First-principles data

Ge(110), with one H on each top Ge atom, after replacing 6.6 H per nm² by Cl, reaction H(surface) + 1/2 Cl2(g) → Cl(surface) + 1/2 H2(g), 1.36 nm² cell | r2SCAN+rVV10 (remark: this method missed its lab check on metals) | mean ΔE_rxn from zero up to this coverage: -1.54 eV
amorphous In-Ga-Zn oxide (In:Ga:Zn = 3:2:1), Ga atom (bonded to 4 O at 1.81 to 1.88 Å) (the lower in coupling of 2 such), defect-free, quenched sample 4 | LAK on r2SCAN geometries (remark: such values missed their lab check; a learned potential made the glass) | ⁷¹Ga C_Q: -11.2 MHz
unsupported 2-cation-layer ZrO₂ (001) slab cleaved from the antipolar Pbca phase, indices defined for lattice constants 10.1, 5.3, 5.1 Å, nothing adsorbed | r2SCAN+rVV10 (remark: not checked against measurements; the film left that phase as it relaxed, and what it became depends on the search) | average bond length of 4-fold coordinated surface O: 2.20 angstrom | average net atomic charge (Bader) of surface oxygen with 4 cation neighbors: -1.38 e
gas-phase protolysis Ti(CH3)2Cp2 + CH3OH → Ti(CH3O)(CH3)2Cp + CpH | ωB97X-D3(BJ) | new Ti–O bond length in the first product: 1.78 angstrom | Mayer bond order of the new Ti-O bond in the first product: 1.04 | Hirshfeld atomic charge of titanium in product 1: 0.45 e | new H–C bond length in the second product: 1.11 angstrom | Mayer bond index for the H-C bond formed in the second product: 0.92
t-phase HfO₂ (space group P42/nmc) with 6.25 cation% Al and 3.12 cation% Mo, fully relaxed, single Hf₂₉Al₂MoO₆₄ SQS | r²SCAN (remark: the same calculation in r2SCAN+rVV10 missed its lab check; the tetragonal cell is distorted, and is tetragonal only on average) | relative energy with respect to the ferroelectric Pca2_1 phase: 11.0 meV per formula unit
orthorhombic TiSi₂ in Fddd, sulfur interstitial, S on the Si site with the host atom pushed off it, p(S₂) = 1 bar, assuming no compound formation | RPBE on rescaled r2SCAN geometries (remark: not checked against measurements; the lowest interstitial has a host atom off its site, which may take a high barrier to reach) | log10 of the equilibrium concentration of dissolved S in atoms per host atom at 800 °C: -14.0
C on O's site with added H near the interface of amorphous SiO₂ on amorphous InGaZnO₄ (model 2), d_int = 6.6 Å (in a-InGaZnO₄, from interface #1) | HSE (remark: one site in one model; a metastable level; the glass itself may hold the carrier; includes a wider rearrangement of the stack; this method missed its lab check) | trap energy E_T − E_V for the +2/+1 transition, with respect to the a-InGaZnO₄ valence band: 2.16 eV
SiHCl₃ adsorbed at 0.7 iPr-DAD nm⁻² precoverage on the Si-terminated CoSi₂(111) surface, 1.49 nm² cell, iPr-dad: 1,4-diisopropyl-1,4-diazabutadiene | rev-vdW-DF2 | maximum Cl–Si bond distance in the adsorbate: 2.06 angstrom | d_Si–H of the adsorbed species: 1.48 angstrom
near-interface H interstitial in SiO₂/Ge(001), host a-SiO₂, depth from interface 2: 2.4 Å, bonded neighbors: 1 O at q = +1, 1 H at q = -1 | HSE (remark: one site in one model; shallow levels aren't counted; the defect moves or rebonds away from this site; its depth differs with its charge) | stable charge state at the Ge VBM: 1 e | charge state of lowest formation energy at the Ge conduction band minimum: -1 e
clean (110) surface of tantalum, surface Ta atom (bonded to H and 10 Ta, and to Si of the adsorbate; 0.1 Å above the adsorbate-free surface's top heavy atom; Ta-Ta 2.75 to 3.60 Å, Ta-adsorbate Si 2.50 Å) beside reacted SiH3(NiPr2) (split into C6H14NSi (on Ta) and 3 × H (on Ta)), θ = 0.81 nm⁻² | r2SCAN on r2SCAN+rVV10 geometries (remark: other products may be lower) | Ta Bader charge (ground state): 0.31 e | q_Bader(Ta) with the core hole (hole charge included): -0.47 e
the reaction Si3H8* → SiH3SiHSiH3* + H* on Si-terminated NiSi2(111) precovered with 15.6 Si per nm², 1.15 nm² cell | r2SCAN+rVV10//rev-vdW-DF2 (remark: the same calculation in rev-vdW-DF2 missed its lab check on clean surfaces' barriers; it binds differently on the clean surface) | transition-state energy relative to that on the clean surface, both referenced to the gas phase: 0.25 eV
4H-SiC in P6₃mc, fluorine interstitial neighboring a vanadium-for-silicon substitution, 4H, q = -2, S = 1, Si(h) site, approx. Cs symmetry | HSE | total carbon spin population: -0.01 electrons | total fluorine spin population: 0.03 electrons | total silicon spin population: 0.11 electrons | total vanadium spin population: 1.87 electrons
gaseous InMe2(nPr), name: dimethyl(propyl)indium | G0W0@ωB97X-D3(BJ)//ωB97X-D3(BJ) (remark: not checked against measurements) | binding energy of occupied level 14, counted from the highest, with levels of like energy grouped: 23.7 eV | binding energy of occupied level 15, counted from the highest, with levels of like energy grouped: 24.7 eV
β-Si₃N₄ (0001) with surface densities of 6.0 nm⁻² for NH₂ and 6.0 nm⁻² for NH, C atom (in C2CoNO3; bonded to O and Co; one of 2 alike) of the adsorbed product of the step Co(CO)3(NO) → Co(CO)2(NO)* + CO, θ = 0.67 nm⁻² | r2SCAN ΔSCF on r2SCAN+rVV10 geometries (remark: not checked against measurements; the product may have lower forms; less sure, as electrons probably drifted into a level that the hole pulls down) | C 1s BE shift (ref. C bound to O and Co in Co(CO)₃(NO) gas): -2.95 eV | core-hole screening contribution to the C 1s binding-energy shift relative to C bonded to O and Co in gaseous Co(CO)₃(NO): -1.13 eV
amorphous indium zinc oxide with an atomic In:Zn ratio of 5:1, O atom (bonded to 4 In; 3.75 Å from the defect) at interstitial H (charge +1; as a hydroxyl; nearest metals In at 2.4 Å, In at 2.6 Å, Zn at 2.8 Å, In at 2.8 Å and In at 2.8 Å) | r²SCAN (remark: such values missed their lab check; a learned potential made the glass; the sign means little, as η is near 1) | ¹⁷O C_Q: 1.89 MHz | EFG tensor asymmetry: 0.97
clean anatase TiO₂(101) surface, Si atom (bonded to 2 H and 2 Cl) of intact adsorbed SiH2Cl2, θ = 0.86 nm⁻² | PBEsol ΔSCF on r2SCAN+rVV10 geometries (remark: not checked against measurements; at best metastable, as a reacted form is lower) | binding-energy shift ΔE_B of the Si 2p3/2 level from that of Si bound to 2 H and 2 Cl in gaseous SiH₂Cl₂: -0.55 eV